Simulation summary

According to rev-vdW-DF2, HI adsorbed on the Mo(321) surface precovered with 5.4 × 10^14 I atoms/cm² (1.11 nm² cell) has a r(I–H) within the adsorbate of 1.64 Å.